Calculations on a C atom (bonded to 3 H and C; 2.8 Å above the adsorbate-free surface's top heavy atom) of intact adsorbed ZnEt2 on adsorbate-free W(110) (coverage 0.88 per nm²) with RPBE ΔSCF on r²SCAN+rVV10 geometries (remark: its lab check passed, but had no case like this; at best metastable, as a reacted form is lower) yield a C 1s binding energy (referenced to the Fermi level, calibrated to one measured line) of 284.41 eV. Calculations on a C atom (in C3H9Si; bonded to 3 H and Si; one of 3 alike) of reacted SiMe3F (split into C3H9Si (on O) and F (on Hf)) on hydroxylated m-HfO2(-111) with terminal and bridging OH coverages of 2.3 and 2.3 nm⁻² (coverage 0.76 per nm²) with HSE06 ΔSCF on r²SCAN+rVV10 geometries (remark: its lab check passed, but had no case like this; other products may be lower) yield a BE(C 1s) relative to E_vac of the surface prior to adsorption (single-line experimental calibration) of 289.84 eV.